Computed values

Compound & Symmetry & System & Functional & Result \\
\hline
trigonal MgHgZn$_{4}$S$_{6}$ & #156 & neutral magnesium on the zinc site (Mg$_{\mathrm{Zn}}$) (site 4 of 4), 36 atoms per supercell & DFT (PBEsol) & theoretical widest gap near the Fermi level 1.040 eV; theoretical gap between filled and empty levels 1.040 eV \\
orthorhombic PdIn$_{2}$ & #70 & (010) surface, 12.3 Å thick film & r2SCAN meta-GGA & work function 4.06 eV \\